C26H22Ag2F14O4S2 in No. 2 | r²SCAN+rVV10 | pressure coefficient of the band gap dE_g/dP -117 meV/GPa | theoretical hydrostatic deformation potential of the gap (dE_g/dlnV) 1.49 eV | bulk modulus under hydrostatic loading 12.7 GPa
C8H6N2O4 in No. 20 | r²SCAN+rVV10 | pressure coefficient of the band gap dE_g/dP -104 meV/GPa | theoretical hydrostatic deformation potential of the gap (dE_g/dlnV) 1.70 eV | theoretical dE_g^dir/d ln V 1.43 eV | bulk modulus under hydrostatic loading 16.4 GPa
chalcopyrite-type NaPN2 | r²SCAN | pressure coefficient of the band gap dE_g/dP 14.4 meV/GPa | theoretical hydrostatic deformation potential of the gap (dE_g/dlnV) -2.02 eV | theoretical dE_g^dir/d ln V -3.38 eV | bulk modulus under hydrostatic loading 141 GPa
CaCuNiF6 in No. 102 | r²SCAN+U | pressure coefficient of the band gap dE_g/dP -1.0 meV/GPa | theoretical hydrostatic deformation potential of the gap (dE_g/dlnV) 0.11 eV | theoretical dE_g^dir/d ln V 0.03 eV | slope of ln(magnetic moment) vs. ln(volume) 0.05 | bulk modulus under hydrostatic loading 104 GPa
SrAsF5 in No. 57 | r²SCAN | pressure coefficient of the band gap dE_g/dP 20.1 meV/GPa | theoretical hydrostatic deformation potential of the gap (dE_g/dlnV) -0.82 eV | theoretical dE_g^dir/d ln V -0.55 eV | bulk modulus under hydrostatic loading 40.8 GPa
RbInBr3 in No. 147 | r²SCAN+rVV10 | pressure coefficient of the band gap dE_g/dP -31.6 meV/GPa | theoretical hydrostatic deformation potential of the gap (dE_g/dlnV) 0.48 eV | theoretical dE_g^dir/d ln V 0.32 eV | bulk modulus under hydrostatic loading 15.1 GPa
C9H9Cl2NO in P-1 | r²SCAN+rVV10 | pressure coefficient of the band gap dE_g/dP -69.4 meV/GPa | theoretical hydrostatic deformation potential of the gap (dE_g/dlnV) 0.75 eV | theoretical dE_g^dir/d ln V 0.75 eV | bulk modulus under hydrostatic loading 10.8 GPa
K2MgGeSe4 in No. 121 | r²SCAN+rVV10 | pressure coefficient of the band gap dE_g/dP -44.8 meV/GPa | theoretical hydrostatic deformation potential of the gap (dE_g/dlnV) 1.21 eV | theoretical dE_g^dir/d ln V 0.56 eV | bulk modulus under hydrostatic loading 26.9 GPa
MnIn2Zr2Se6 in C2/m | r²SCAN+rVV10 | pressure coefficient of the band gap dE_g/dP -145 meV/GPa | theoretical hydrostatic deformation potential of the gap (dE_g/dlnV) 5.13 eV | theoretical dE_g^dir/d ln V 4.56 eV | slope of ln(magnetic moment) vs. ln(volume) 0.09 | bulk modulus under hydrostatic loading 35.4 GPa
Ag3PO4 in No. 31 | r²SCAN | pressure coefficient of the band gap dE_g/dP 26.4 meV/GPa | theoretical hydrostatic deformation potential of the gap (dE_g/dlnV) -1.70 eV | theoretical dE_g^dir/d ln V -0.92 eV | bulk modulus under hydrostatic loading 64.5 GPa
Ba2PdF6 in No. 64 | r²SCAN | pressure coefficient of the band gap dE_g/dP 13.1 meV/GPa | theoretical hydrostatic deformation potential of the gap (dE_g/dlnV) -0.79 eV | theoretical dE_g^dir/d ln V -0.62 eV | bulk modulus under hydrostatic loading 60.2 GPa
MgCdSe2 in Cm | r²SCAN+rVV10 | pressure coefficient of the band gap dE_g/dP 63.5 meV/GPa | theoretical hydrostatic deformation potential of the gap (dE_g/dlnV) -3.31 eV | theoretical dE_g^dir/d ln V -3.31 eV | bulk modulus under hydrostatic loading 52.1 GPa